Compound	Symmetry	Case	Functional	Remark	Result
bare monoclinic HfO2(-111)	-	S atom (bonded to H and C, and to Hf of the surface; donating an H bond to O) of intact adsorbed BuSH, coverage 0.76 per nm²	r²SCAN+rVV10	-	bond length S-H 1.38 Å; bond length S-C 1.82 Å; bond length S-Hf (to the surface) 2.78 Å; hydrogen-bond length from H to its acceptor (donated to O) 1.87 Å; height above the adsorbate-free surface's top heavy atom 1.6 Å
orthorhombic Si₂CN₄	Aea2	point defect Ca_Si, each chemical potential set to the energy per atom of the pure element	HSE06	not checked against measurements	formation energy with Fermi level at valence band top (charge -2) 7.99 eV
bare Co(0001)	-	reaction OMe* → H2C=O* + H* (ligand's decomposition on a metal; following MeOH → OMe* + H), 0.84 nm² cell	RPBE//r²SCAN+rVV10	-	activation barrier 1.07 eV; reverse barrier 0.35 eV
Mo	Im-3m	I trapped at a vacancy, vacancies in equilibrium, under 1 bar of I2, if no compound forms	PBEsol on rescaled r²SCAN geometries	not checked against measurements	log10 of the solubility in I atoms per host atom (100 °C) -42.4; log10 of the solubility in I atoms per host atom (400 °C) -25.7; log10 of the solubility in I atoms per host atom (800 °C) -17.8
an O vacancy with added 2 H near the interface of HfO2 on Si(001)	-	6.5 Å into the amorphous HfO2 from interface 1, the upper (001) face of Si against HfO2	HISS	one site in one model; not checked against measurements	binding energy (positive if bound) relative to 2 free H atoms (charge 0 before and after) 5.96 eV; binding energy (positive if bound) relative to 2 free H atoms (Fermi level at the CBM of Si) 5.76 eV
clean Ta(110) surface	-	C atom (in C2H5; bonded to 3 H and C, and to Ta of the surface) of reacted ZnEt2 (split into C2H5Zn (on Ta) and C2H5 (on Ta)), 0.81 nm⁻² coverage	PBEsol ΔSCF on r²SCAN+rVV10 geometries	not checked against measurements; other products may be lower	core-level C 1s binding-energy shift (relative to C bonded to 3 H and C in gaseous ZnEt2, after adding the adsorbate-free surface's work function) -0.56 eV
the aqueous cleavage of the Si-Ge bond of Si(GeH3)(OH)F-GeH3 (a cluster model of SiGe) by water	-	3 further explicit waters, in pure water, associative path	ωB97M-V/C-PCM//B3LYP-D4	this method missed its lab check	Gibbs energy of the product complex relative to the separated reactants (25 °C) -83.0 kJ/mol
ZnGaInO₄	-	O knock-on, layered, Ga/Zn-ordered structure, axes b < a < c, bonded to 3 In and 1 Zn, 182-atom cell at 0 K, kicked along [0.54 -0.85 1], 38° from pointing at a bonded neighbour, on a line that passes 0.7 Å from the O atom 4.7 Å ahead, one trajectory after a recoil of 18.8 eV	r²SCAN molecular dynamics	may be off, as a trajectory didn't conserve energy well	closest In-In approach in the cell 2.96 Å; closest In-O approach in the cell 1.56 Å; closest In-Zn approach in the cell 3.10 Å; closest O-O approach in the cell 1.86 Å; closest O-Zn approach in the cell 1.65 Å; closest Zn-Zn approach in the cell 2.93 Å
step CHCHCC* → C₂H₂* + C2* on the (131) surface of C54-TiSi₂ (a < b < c) with Si/Ti termination	-	-	harmonic transition-state theory on RPBE//rev-vdW-DF2	-	log10 of the forward rate constant in s⁻¹ (200 °C) -5.3; log10 of the forward rate constant in s⁻¹ (300 °C) -2.0; log10 of the forward rate constant in s⁻¹ (400 °C) 0.4; log10 of the backward rate constant in s⁻¹ (300 °C, per site at unit coverages) -1.9
amorphous In-Ga-Zn oxide (In:Ga:Zn = 2:3:1)	-	O atom (of a hydroxyl; neighbours Ga at 1.87 Å (which has 4 O), In at 2.19 Å (6 O); H at 0.989 Å; 0.99 Å from the defect) at interstitial H (charge -1; as a hydroxyl; nearest metals Ga at 2.5 Å, In at 2.7 Å, In at 2.8 Å, In at 3.0 Å and Ga at 3.0 Å)	r²SCAN ΔSCF	a learned potential made the glass; it may ionize in a larger cell; metals trap two of the electrons, and in HSE06 such forms are almost never as stable as charge +1; without the cell's charged background, about 0.2 eV higher per unit of positive charge	core-level O 1s binding-energy shift (relative to its element's mean in the defect-free film) 0.65 eV
interstitial F in amorphous Ga-Zn oxide (Ga:Zn = 1:2)	-	at a site where it rests at charge -1 as a fluoride ion, with F bonded to Zn at 2.05 Å, Zn at 2.05 Å, Zn at 2.09 Å, Zn at 2.44 Å, Fermi level at the conduction band minimum, against ½F2	HSE06 (relaxed in HSE06)	a learned potential made the glass; not checked against measurements; one site in one model	formation energy (charge -1) -3.52 eV
clean (101̄0) surface of GaN	-	O atom (in HO2; bonded to O, and to Ga of the surface) of reacted H2O2 (split into HO2 (on Ga) and H (on N)), 1.01 nm⁻² coverage	r²SCAN on r²SCAN+rVV10 geometries	other products may be lower; less sure, as electrons probably drifted into a level that the hole pulls down	Bader charge of O (with the core hole, counting its charge) -0.32 e; adsorbate's gain of Bader electrons with the core hole (which overstates the charge transfer) 0.57